Computed values

| crystal | symmetry | case | theory | remark | result |
|---|---|---|---|---|---|
| clean Co(0001) surface | - | reaction MoO2Cl2 → MoOCl2* + O* at a full inhibitor layer of acetylacetone (enol) (bound by Hacac → C5H7O2* + ½ H2; 2.7 per nm²), 10 Pa gas pressure, 1.47 nm² cell | transition-state theory on optB88-vdW//r²SCAN+rVV10 | not checked against measurements; from a constrained structure, not a true saddle; the adsorbed precursor is ionized, so this holds only at about one per cell; the inhibitors move aside, over an unknown barrier; the product can fall back, so it assumes a further step that takes 1 s; the top may be a constrained point on the way into the layer; with estimated vibrations | log10 of the net rate per site in s⁻¹ at 250 °C, for this reaction in the absence of competing ones -5.8; log10 of the net rate per site in s⁻¹ at 400 °C, for this reaction in the absence of competing ones -7.5; log10 of the net rate per site in s⁻¹ at 550 °C, for this reaction in the absence of competing ones -8.5 |
| electron-impact cracking of SiCl2(NH2)2 gas to SiCl2(NH2)⁺ + NH2 + 2e⁻ | - | - | B2GP-PLYP-D3(BJ)//ωB97X-D3(BJ) | not checked against measurements | thermodynamic threshold energy at 0 K 11.65 eV |
| gaseous IrH2F2⁻ | - | singlet, anion of: difluorodihydridoiridium | ωB97X-D3(BJ) | - | vibrational zero-point energy 0.452 eV; lowest harmonic vibrational wavenumber 127 1/cm; highest harmonic frequency ω_max 2449 1/cm |
| Ni2TaAl | Fm-3m | - | r2SCAN | not checked against measurements; the lattice has imaginary phonons at 295 K in one or more functionals | Ta s contribution to the projected density of states at the Fermi level 1 %; Ta d-orbital share of the PDOS at EF 33 %; Al s contribution to the projected density of states at the Fermi level 1 %; percentage Al p character of the projected density of states at the Fermi level 11 %; Ni s contribution to the projected density of states at the Fermi level 2 %; percentage Ni p character of the projected density of states at the Fermi level 2 % |
| hydrogenated amorphous silicon nitride (SiN:H) with 20% H (modelled as Si44N62H26) | - | reaction Si-H + H2 → Si-H + H2 of one molecule with one Si-H bond, at one 1.45 Å bond picked as typical, with the attacked Si bonded to 1 H and 3 N, and the leaving H to 1 Si | transition-state theory on r²SCAN+rVV10 | not checked against measurements; the glass is a bond-switching model; a higher saddle may lie on the way; no tunnelling or back reaction | common logarithm of the preexponential factor A in s⁻¹ (T = 25 °C, zero-point contribution included) 12.7; log₁₀ k (k in s⁻¹, from the reactant complex, 400 °C) -3.5; log10 per-bond rate (s⁻¹, equilibrated with 1 bar of gas, 400 °C) -14.3; common logarithm of the preexponential factor A in s⁻¹ (T = 400 °C, zero-point contribution included) 12.5; log₁₀ k (k in s⁻¹, from the reactant complex, 900 °C) 3.1; log10 per-bond rate (s⁻¹, equilibrated with 1 bar of gas, 900 °C) -5.6 |
| amorphous InGaZnO4 quenched at 270 K/ps | - | O atom (bonded to 1 In, 1 Ga and 1 Zn; 3.14 Å from the defect) at an O vacancy (charge 0; the missing O was bonded to 1 In, 1 Ga and 1 Zn; nearest metals Ga at 1.6 Å, In at 2.4 Å, Zn at 2.5 Å, Zn at 2.8 Å and In at 3.0 Å) | HSE06 on r²SCAN geometries | such values missed their lab check; a learned potential made the glass; it may ionize in a larger cell | ¹⁷O quadrupole coupling constant (C_Q) 3.94 MHz |
| WF5* → WF4* + F* on the Si-terminated tetragonal WSi2(112) surface | - | - | rev-vdW-DF2 | this method missed its lab check; further bonds break past the saddle | forward activation barrier from the adsorbed reactant 0.06 eV |
| hydroxyl-covered hexagonal La2O3(0001) (OH coverage 10.0 nm⁻²) | - | full inhibitor layer of (dimethylamino)trimethylsilane (bound by SiMe3(NMe2) + H* → SiC3H9* + C2H7N), surface cell area 1.20 nm², 2.5 molecules nm⁻² | r²SCAN+rVV10 | the slab has a lower form; this layer may not form | mean d(Si-O) of the bonds to the surface 1.62 Å; mean Bader charge of the largest adsorbed fragment of a molecule 0.79 e; μ_cell(inhibited) − μ_cell(uninhibited), positive for the positive end outward -0.22 e Å |
| sinoite (Si2ON2) | - | Si-site Pt | r²SCAN with HSE06 band edges | such peaks were too low in GaN | peak emission energy Eem for electron capture at charge 0 (if radiative) 3.29 eV |
| model 3 of SiO2 on polar 4H-SiC surfaces | - | C atom (bonded to 4 Si at 1.83 to 2.06 Å; 1.8 Å from the defect's centre; 1.1 Å into the 4H-SiC from the interface at the Si face (0001) of 4H-SiC) at a Si dangling bond (backed by three C) (charge +1; 1.0 Å into the 4H-SiC from the interface at the Si face (0001) of 4H-SiC) in a stack | HSE06 ΔSCF | atoms' shifts narrowly missed their lab check; one small model of the interface | C 1s BE shift vs. the same atom without the defect 1.00 eV |
| vacancy-compensated Al-doped Pca2₁ HfO2, Al on 6.25% of cation sites and vacancies on 1.56% of O sites | - | (001) thin film, in-plane biaxial strain +1%, one Hf30Al2O63 quasirandom supercell, homogeneous ferroelectric switching along the Pbcm path in which O²⁻ penetrates the cation planes | LDA | the same calculation in r2SCAN+rVV10 missed its lab check; real films switch at far lower fields | forward-switching intrinsic Ec, from the steepest gradient of the energy–polarization path 20.2 MV/cm; intrinsic coercive field for backward switching, from the steepest slope of the energy path 17.0 MV/cm |
| fluorine-terminated bixbyite-type In2O3(111) with a F surface density of 3.4 nm⁻² | - | reaction In* + 3 F* + 3 Sn(acac)2(g) → In vacancy + In(acac)3(g) + 3 SnF(acac)(g) at a top In atom (originally bonded to 3 O and 3 F), 1.78 nm² surface cell | ωB97M-V//r²SCAN+rVV10 | r2SCAN+rVV10 missed its lab check on which materials etch | energy of the overall reaction per atom removed 4.43 eV |
| aqueous oxidation of the Si-H bond of Si(OSiH3)2(SiH3)-H (a cluster model of silicon's native oxide) by H2O2 | - | 1 M etchant, +3 explicit H2O, multi-step oxidation | ωB97M-V/C-PCM//B3LYP-D4 | this method missed its lab check; in ωB97M-V/SMD it lies below a neighboring minimum, so is no barrier from that side | activation free energy ΔG‡ from the isolated reactants to TS1 at 25 °C (H transfer with formation of the Si-O bond) 67.4 kJ/mol |
| HfAg | P4/nmm, no. 129 | cell and coordinates from the r²SCAN meta-GGA | HSE06 + Boltzmann transport with a constant mean free path | not checked against measurements | orbital contribution to the transverse MR ratio (3-axis avg., B·λ = 100 T·nm) 0.81 %; orbital contribution to the transverse MR ratio (3-axis avg., B·λ = 1000 T·nm) 24 %; longitudinal orbital MR (three-axis average, field × mean free path = 100 T nm) 0.31 %; longitudinal orbital MR (three-axis average, field × mean free path = 1000 T nm) 8.2 % |
| Ge(100)-(2×1):H with one H per dimer atom | - | etch step (*Ge)2(*GeH)GeF + HF(g) → (*Ge)2GeF2 + *GeH2 (HF breaking the Ge-Ge dimer bond), 1.28 nm² surface cell | r²SCAN+rVV10 | - | bond length d_Ge–F in the product for the bond formed in the reaction 1.75 Å; bond length d_Ge–H in the product for the bond formed in the reaction 1.53 Å |
| delafossite CoPtO2 | - | cell and coordinates from the r²SCAN meta-GGA | PBEsol | - | resistivity–mean free path product for transport along a, constant-λ approximation 13.9 ×10⁻¹⁶ Ω m²; product of bulk resistivity and electron mean free path for current along c, with constant mean free path 3340 ×10⁻¹⁶ Ω m²; ρλ product (constant mean free path, from the direction-averaged conductivity) 20.7 ×10⁻¹⁶ Ω m² |